Calculated properties

We ran r²SCAN on NdCoRuSi<sub>2</sub> (I-4m2) and found that its resistivity at 300 K of a square wire 8 nm wide in r2SCAN, with any correction for spin-orbit coupling is 16.0 μΩ cm, its Drude lifetime of the electrons at 300 K in r2SCAN, with any correction for spin-orbit coupling is 16.6 fs, its phonon-limited resistivity at 77 K by Ziman's formula in r2SCAN, with any correction for spin-orbit coupling is 1.95 μΩ cm, its plasma energy in r2SCAN, with any correction for spin-orbit coupling is 4.49 eV, its rise of the phonon-limited resistivity with temperature at 300 K in r2SCAN, with any correction for spin-orbit coupling is 0.383 % per K and its ratio of the highest to the lowest resistivity by direction is 2.59.
When Ti<sub>4</sub>C<sub>3</sub>N (R-3m) is calculated with r²SCAN, the resistivity at 300 K of a square wire 8 nm wide in r2SCAN, with any correction for spin-orbit coupling is 30.3 μΩ cm, the Drude lifetime of the electrons at 300 K in r2SCAN, with any correction for spin-orbit coupling is 18.1 fs, the phonon-limited resistivity at 77 K by Ziman's formula in r2SCAN, with any correction for spin-orbit coupling is 0.58 μΩ cm, the plasma energy in r2SCAN, with any correction for spin-orbit coupling is 4.42 eV, the rise of the phonon-limited resistivity with temperature at 300 K in r2SCAN, with any correction for spin-orbit coupling is 0.522 % per K and the ratio of the highest to the lowest resistivity by direction in r2SCAN, with any correction for spin-orbit coupling is 1.67.
We ran r²SCAN on Y<sub>2</sub>MgAg<sub>3</sub> (P-3m1) and found that its resistivity at 300 K of a square wire 8 nm wide in r2SCAN, with any correction for spin-orbit coupling is 70.6 μΩ cm, its Drude lifetime of the electrons at 300 K in r2SCAN, with any correction for spin-orbit coupling is 7.1 fs, its phonon-limited resistivity at 77 K by Ziman's formula in r2SCAN, with any correction for spin-orbit coupling is 12.31 μΩ cm, its plasma energy in r2SCAN, with any correction for spin-orbit coupling is 3.51 eV, its rise of the phonon-limited resistivity with temperature at 300 K is 0.342 % per K and its ratio of the highest to the lowest resistivity by direction in r2SCAN, with any correction for spin-orbit coupling is 1.19.
We ran r²SCAN on Zr3GaN (Cmcm) and found that its resistivity at 300 K of a square wire 8 nm wide in r2SCAN, with any correction for spin-orbit coupling is 23.7 μΩ cm, its Drude lifetime of the electrons at 300 K in r2SCAN, with any correction for spin-orbit coupling is 9.9 fs, its phonon-limited resistivity at 77 K by Ziman's formula in r2SCAN, with any correction for spin-orbit coupling is 4.40 μΩ cm, its plasma energy in r2SCAN, with any correction for spin-orbit coupling is 3.84 eV, its rise of the phonon-limited resistivity with temperature at 300 K in r2SCAN, with any correction for spin-orbit coupling is 0.380 % per K and its ratio of the highest to the lowest resistivity by direction in r2SCAN, with any correction for spin-orbit coupling is 5.23.
When Ti<sub>4</sub>SiN<sub>3</sub> (P6<sub>3</sub>/mmc) is calculated with r²SCAN, the resistivity at 300 K of a square wire 8 nm wide in r2SCAN, with any correction for spin-orbit coupling is 47.7 μΩ cm, the Drude lifetime of the electrons at 300 K in r2SCAN, with any correction for spin-orbit coupling is 7.1 fs, the phonon-limited resistivity at 77 K by Ziman's formula in r2SCAN, with any correction for spin-orbit coupling is 2.96 μΩ cm, the plasma energy in r2SCAN, with any correction for spin-orbit coupling is 4.33 eV, the rise of the phonon-limited resistivity with temperature at 300 K in r2SCAN, with any correction for spin-orbit coupling is 0.439 % per K and the ratio of the highest to the lowest resistivity by direction in r2SCAN, with any correction for spin-orbit coupling is 1.11.
When δ′-dititanium nitride is calculated with r²SCAN, the resistivity at 300 K of a square wire 8 nm wide in r2SCAN, with any correction for spin-orbit coupling is 50.7 μΩ cm, the Drude lifetime of the electrons at 300 K in r2SCAN, with any correction for spin-orbit coupling is 13.4 fs, the phonon-limited resistivity at 77 K by Ziman's formula is 3.95 μΩ cm, the plasma energy in r2SCAN, with any correction for spin-orbit coupling is 3.09 eV, the rise of the phonon-limited resistivity with temperature at 300 K in r2SCAN, with any correction for spin-orbit coupling is 0.419 % per K and the ratio of the highest to the lowest resistivity by direction in r2SCAN, with any correction for spin-orbit coupling is 1.32.
When ZnIn<sub>5</sub>S<sub>8</sub> (F-43m) is calculated with r²SCAN, the resistivity at 300 K of a square wire 8 nm wide in r2SCAN, with any correction for spin-orbit coupling is 104.7 μΩ cm, the Drude lifetime of the electrons at 300 K is 8.0 fs, the phonon-limited resistivity at 77 K by Ziman's formula in r2SCAN, with any correction for spin-orbit coupling is 10.99 μΩ cm, the plasma energy in r2SCAN is 2.91 eV, the rise of the phonon-limited resistivity with temperature at 300 K in r2SCAN, with any correction for spin-orbit coupling is 0.371 % per K and the ratio of the highest to the lowest resistivity by direction in r2SCAN, with any correction for spin-orbit coupling is 1.00.
We ran r²SCAN on TiVGaC (P6<sub>3</sub>mc) (spin-orbit: if heavy) and found that its resistivity at 300 K of a square wire 8 nm wide in r2SCAN, with any correction for spin-orbit coupling is 40.1 μΩ cm.
We ran r²SCAN on ScTi<sub>2</sub>N<sub>3</sub> (Immm) and found that its resistivity at 300 K of a square wire 8 nm wide in r2SCAN, with any correction for spin-orbit coupling is 25.2 μΩ cm, its Drude lifetime of the electrons at 300 K in r2SCAN, with any correction for spin-orbit coupling is 7.0 fs, its phonon-limited resistivity at 77 K by Ziman's formula in r2SCAN, with any correction for spin-orbit coupling is 1.26 μΩ cm, its plasma energy in r2SCAN, with any correction for spin-orbit coupling is 6.08 eV, its rise of the phonon-limited resistivity with temperature at 300 K in r2SCAN, with any correction for spin-orbit coupling is 0.454 % per K and its ratio of the highest to the lowest resistivity by direction in r2SCAN, with any correction for spin-orbit coupling is 1.31.
When Y<sub>3</sub>C<sub>2</sub> (P-3m1) is calculated with r²SCAN, the resistivity at 300 K of a square wire 8 nm wide in r2SCAN, with any correction for spin-orbit coupling is 53.9 μΩ cm, the Drude lifetime of the electrons at 300 K is 28.1 fs, the phonon-limited resistivity at 77 K by Ziman's formula in r2SCAN, with any correction for spin-orbit coupling is 4.72 μΩ cm, the plasma energy in r2SCAN is 2.03 eV, the rise of the phonon-limited resistivity with temperature at 300 K in r2SCAN, with any correction for spin-orbit coupling is 0.408 % per K and the ratio of the highest to the lowest resistivity by direction in r2SCAN, with any correction for spin-orbit coupling is 10.00.
When Ti<sub>3</sub>GaN (Cmcm) is calculated with r²SCAN, the resistivity at 300 K of a square wire 8 nm wide in r2SCAN, with any correction for spin-orbit coupling is 20.6 μΩ cm, the Drude lifetime of the electrons at 300 K in r2SCAN, with any correction for spin-orbit coupling is 11.7 fs, the phonon-limited resistivity at 77 K by Ziman's formula in r2SCAN, with any correction for spin-orbit coupling is 2.73 μΩ cm, the plasma energy in r2SCAN, with any correction for spin-orbit coupling is 3.73 eV, the rise of the phonon-limited resistivity with temperature at 300 K in r2SCAN, with any correction for spin-orbit coupling is 0.410 % per K and the ratio of the highest to the lowest resistivity by direction is 6.72.
When Mg<sub>16</sub>InAl<sub>12</sub> (I-43m) is calculated with r²SCAN, the resistivity at 300 K of a square wire 8 nm wide in r2SCAN, with any correction for spin-orbit coupling is 42.4 μΩ cm, the Drude lifetime of the electrons at 300 K in r2SCAN, with any correction for spin-orbit coupling is 15.6 fs, the phonon-limited resistivity at 77 K by Ziman's formula in r2SCAN, with any correction for spin-orbit coupling is 2.11 μΩ cm, the plasma energy in r2SCAN, with any correction for spin-orbit coupling is 4.42 eV, the rise of the phonon-limited resistivity with temperature at 300 K in r2SCAN, with any correction for spin-orbit coupling is 0.378 % per K and the ratio of the highest to the lowest resistivity by direction in r2SCAN, with any correction for spin-orbit coupling is 1.00.